crystal & space group & system & functional & remark & result & measured \\
\hline
MoP & P-6m2 & (11-20) surface, 6.4 Å film & PET-OMAD-S (machine-learned potential) & - & surface energy 2.53 J/m2 & - \\
NiCuAl & F-43m & - & PET-OMat-S (machine-learned potential) & - & volume 14.3 Å³/atom & - \\
ordered Zr$_{0.25}$Ti$_{0.75}$N & #65 & - & r2SCAN meta-GGA & - & volume 10.3 Å³/atom & - \\
corundum-type indium oxide & #167 & - & HSE06 hybrid DFT & - & calculated band gap 2.91 eV & optical gap = 3.7 eV (corundum (α)) \\
ordered Ta$_{0.5}$Nb$_{0.5}$WSe$_{3}$S & #6 & - & PBE+D3(BJ) & - & formation energy -0.78 eV/atom & - \\
rock-salt scandium nitride(110) slab & - & film thickness 6.3 Å & revPBE & doubtful: it includes the strain energy of another functional's geometry & surface energy 2.49 J/m2 & - \\
ordered ZnS$_{0.75}$Te$_{0.25}$(11$\bar{2}$0) slab & #156 & film thickness 9.8 Å & r2SCAN meta-GGA & - & electron affinity 3.29 eV & - \\
ordered Al$_{2}$Sn$_{0.5}$Si$_{0.5}$O$_{5}$ & #38 & - & rigid-ion Morse (force field) & doubtful: it relaxed to a cell whose proportions differ from the given one's by over 8% & shear modulus (Hill average) 74.89 GPa; Young's modulus (Hill average) 199.5 GPa; highest zone-centre vibration of the computed cell 959.4 cm⁻¹; Poisson's ratio (Hill average) 0.332; longitudinal speed of sound in a polycrystal 8.345 km/s; transverse speed of sound in a polycrystal 4.185 km/s & - \\
MgFe$_{2}$O$_{4}$ (magnesium ferrite) & #141 & - & vdW-DF-cx & - & largest spin moment on one atom 3.680 μB & MgFe2O4 (spinel, Fd-3m): ordered moment = 2.48 μB (for Fe, Fe3+ on octahedral B site, 14 mol% Mg on A sites, neutron diffraction) \\
Na$_{3}$BSe$_{3}$ & #15 & - & r2SCAN meta-GGA & - & density 3.221 g/cm³; mean distance to the nearest neighbour 2.383 Å; lattice constant a 12.24 Å; lattice constant b 6.912 Å; lattice constant c 8.735 Å; β of the conventional cell 117.9 ° & - \\
ordered W$_{0.5}$Mo$_{0.5}$Si(10$\bar{1}$0) slab & #164 & film thickness 10.7 Å & PET-OMAD-S (machine-learned potential) & - & surface energy 2.29 J/m2 & - \\
Bi3SbTe6 & Pm & sheet, 2 layers & rev-vdW-DF2 & doubtful & electron affinity 4.62 eV & - \\
SnHfPb$_{2}$O$_{6}$ & #25 & - & DFT (PBEsol) & - & volume 13.9 Å³/atom & - \\
Hf$_{4}$C$_{3}$N & #65 & - & rev-vdW-DF2 & - & density of states within about 0.4 eV of the Fermi level 0.178 states/eV per atom & - \\
ordered Ga$_{0.5}$Al$_{0.5}$P$_{0.875}$As$_{0.125}$ & #156 & neutral P monovacancy (VP) (site 3 of 7), pure-element reservoirs, 48-atom supercell & PBEsol+D3(BJ) & doubtful: it includes the strain energy of another functional's geometry & formation energy 3.51 eV & - \\
W$_{3}$NbS$_{2}$Se$_{6}$ & #156 & P atom occupying a Se lattice site (PSe) (site 1 of 6), 1/18 substitution & PET-MAD-S 1.6 (machine-learned potential) & doubtful: it includes the strain energy of another functional's geometry & substitution energy 0.92 eV & - \\
ordered GaSe$_{0.875}$S$_{0.125}$ & - & neutral Se monovacancy (VSe) (site 1 of 3) in a sheet, supercell of 32 atoms & HSE06@PBE & - & ionization potential 5.80 eV & - \\
Ni3Zn2Ga & P4/mmm & - & r2SCAN meta-GGA & - & density of states within about 0.2 eV of the Fermi level 0.494 states/eV per atom & - \\
ordered Ta$_{0.5}$Nb$_{0.5}$(010) slab & #65 & film thickness 7.0 Å & DFT (PBE) & - & density of states within about 0.2 eV of the Fermi level 1.304 states/eV per atom & - \\
Hf2NbN3 & Immm & (001) surface, 9.5 Å film & revPBE & - & density of states within about 0.2 eV of the Fermi level 0.488 states/eV per atom & - \\
ordered GeS$_{0.125}$Se$_{0.875}$ & #6 & - & rev-vdW-DF2 & - & lattice constant a 4.392 Å; lattice constant b 7.728 Å; lattice constant c 10.98 Å; β of the conventional cell 90.19 ° & - \\
MgHgZn2S4 & P3m1 & neutral Hg vacancy, 32-atom cell & DFT (PBE) & - & mean outward shift of the defect site's first shell of neighbours -0.190 Å; largest shift of a host atom 0.225 Å & - \\
Al$_{2}$GeSiO$_{7}$(010) slab & #8 & film thickness 3.9 Å & DFT (PBEsol) & - & surface energy 2.19 J/m2 & - \\
InSbTe3 & R3m & sheet, 2 layers & PBE+D3(BJ) & - & cleavage energy 0.49 J/m2 & - \\